DFT results

[r2SCAN+rVV10] monoclinic Co(C10H8N2)(C2O4) (C2, no. 5): electron mass (normal to the bc plane) = 2.6 m_e, electron mass (along c) = 13 m_e, electron mass (along b) = 33 m_e
[r2SCAN+rVV10] triclinic C24H38N2O4 (P-1, no. 2): electron mass (at 12° from the normal to the ac plane) = 21 m_e, electron mass (at 15° from [101]) = 38 m_e
[r2SCAN+rVV10] BaMgHgCl6 (P312): electron mass (in the ab plane) = 0.86 m_e, electron mass (along c) = 0.80 m_e
[r2SCAN+rVV10] orthorhombic RbNaN2H4 (Pnma, no. 62): electron mass (along c) = 0.43 m_e, electron mass (along b) = 0.43 m_e, electron mass (along a) = 0.50 m_e
[r2SCAN+rVV10] orthorhombic Bi2AgSbS5 (Cmc21, no. 36): electron mass (along a) = 0.18 m_e, electron mass (along c) = 0.36 m_e, electron mass (along b) = 0.70 m_e
[r2SCAN+rVV10] triclinic C16H14F6N4O6S2Te2 (P-1, no. 2): electron mass (along b) = 1.2 m_e
[r2SCAN+rVV10] orthorhombic LiNH3I (Cmc21, no. 36): electron mass (along b) = 0.36 m_e, electron mass (along c) = 0.41 m_e, electron mass (along a) = 0.43 m_e
[r2SCAN+rVV10] monoclinic C14H12B2O4 (P21/c, no. 14): electron mass (along b) = 1.6 m_e, electron mass (at 13° from the normal to the ab plane) = 1.8 m_e
[r2SCAN+U] trigonal WKCsF6 (P-31c, no. 163): electron mass (along c) = 45 m_e
[r2SCAN+rVV10] C11H14N4O5 (P-1): electron mass (at 12° from [110]) = 4.3 m_e, electron mass (at 11° from [1−10]) = 13 m_e, electron mass (at 15° from the normal to the ab plane) = 16 m_e
[r2SCAN+rVV10] monoclinic C4H4CdCl2N6 (C2/c, no. 15): electron mass (along b) = 4.4 m_e, electron mass (at 11° from [101]) = 5.9 m_e, electron mass (at 14° from [10−1]) = 16 m_e
[r²SCAN] monoclinic Tc2TlLiO8 (C2/m, no. 12): electron mass (along b) = 1.8 m_e, electron mass (at 22° from [10−1]) = 1.8 m_e, electron mass (at 15° from [101]) = 2.0 m_e
[r2SCAN+U] orthorhombic NiCdF4 (Cmmm, no. 65): electron mass (along c) = 0.48 m_e, electron mass (along b) = 0.50 m_e, electron mass (along a) = 0.51 m_e
[r²SCAN] monoclinic ScYO2Se (P21/m, no. 11): electron mass (at 12° from c) = 0.60 m_e, electron mass (at 12° from the normal to the bc plane) = 0.95 m_e, electron mass (along b) = 0.96 m_e
[r²SCAN] Rb3CuO2 (P21/c): electron mass (at 13° from the normal to the bc plane) = 0.66 m_e, electron mass (along b) = 0.72 m_e, electron mass (at 13° from c) = 0.97 m_e
[r²SCAN] double perovskite TaLuCa2O6: electron mass (along b) = 1.0 m_e, electron mass (at 13° from the normal to the ab plane) = 1.0 m_e, electron mass (at 13° from a) = 1.3 m_e
[r²SCAN] rhombohedral TcCa3O6 (R-3, no. 148): electron mass (in the ab plane) = 2.9 m_e, electron mass (along c) = 4.8 m_e
[r2SCAN+U] trigonal CoKSbF6 (P3, no. 143): electron mass (in the ab plane) = 42 m_e, electron mass (along c) = 7.3 m_e
[r2SCAN+rVV10] rhombohedral SnAg2CaBr6 (R-3, no. 148): electron mass (in the ab plane) = 0.59 m_e, electron mass (along c) = 2.5 m_e
[r²SCAN] orthorhombic AgRb3Si4 (Pmmn, no. 59): electron mass (along c) = 0.43 m_e, electron mass (along a) = 0.63 m_e, electron mass (along b) = 0.88 m_e
[r²SCAN] AgHgPO4 (Fdd2): electron mass (along b) = 0.31 m_e, electron mass (along c) = 0.63 m_e, electron mass (along a) = 0.76 m_e
[r2SCAN+U] rhombohedral Ni4CaO8 (R-3m, no. 166): electron mass (in the ab plane) = 1.8 m_e, electron mass (along c) = 5.7 m_e
[r²SCAN] monoclinic Np2LiNa3S6 (C2/m, no. 12): electron mass (along b) = 5.2 m_e, electron mass (along a) = 13 m_e
[r2SCAN+rVV10] monoclinic Sb4O5Cl2 (P21/c, no. 14): electron mass (at 15° from a) = 0.98 m_e, electron mass (along b) = 1.2 m_e, electron mass (at 15° from the normal to the ab plane) = 2.0 m_e
[r2SCAN+rVV10] monoclinic YAgKCl6 (C2, no. 5): electron mass (along b) = 9.2 m_e, electron mass (at 2° from a) = 31 m_e
[r2SCAN+rVV10] monoclinic UAgTl2Se4 (P2/m, no. 10): electron mass (along b) = 2.6 m_e, electron mass (at 2° from [10−1]) = 3.5 m_e, electron mass (at 13° from [101]) = 8.8 m_e
[r²SCAN] orthorhombic rubidium magnesium phosphate (RbMgPO4) (Pna21, no. 33): electron mass (along b) = 0.49 m_e, electron mass (along c) = 0.49 m_e, electron mass (along a) = 0.51 m_e
[r2SCAN+rVV10] monoclinic Ho3NTe3 (P21/c, no. 14): electron mass (normal to the ab plane) = 0.69 m_e, electron mass (along b) = 1.6 m_e, electron mass (along a) = 1.6 m_e
[r²SCAN] monoclinic silver indium tungstate (AgInW2O8) (P2/c, no. 13): electron mass (at 17° from the normal to the ab plane) = 3.1 m_e, electron mass (along b) = 3.7 m_e, electron mass (at 17° from a) = 7.6 m_e
[r2SCAN+rVV10] rhombohedral InAcTe2 (R-3m, no. 166): electron mass (in the ab plane) = 0.42 m_e, electron mass (along c) = 0.96 m_e
[r2SCAN+rVV10] rhombohedral UHSeS (R3m, no. 160): electron mass (in the ab plane) = 5.6 m_e
[r2SCAN+U] hexagonal Mn3Zn2O8 (P63mc, no. 186): electron mass (in the ab plane) = 1.2 m_e, electron mass (along c) = 1.2 m_e